DFT results

crystal & system & method & dipole moment (0.8 Å apart) [D] & dipole moment (0.9 Å apart) [D] & dipole moment (1 Å apart) [D] & dipole moment (1.1 Å apart) [D] & dipole moment (1.2 Å apart) [D] & dipole moment (1.3 Å apart) [D] \\
\hline
pair of neutral Se and Lu atoms in vacuum & lowest-energy state found, μ > 0 for Lu(δ+) polarity & scalar-relativistic r2SCAN & 2.44 & -0.32 & 0.26 & 0.59 & -1.40 & -1.50 \\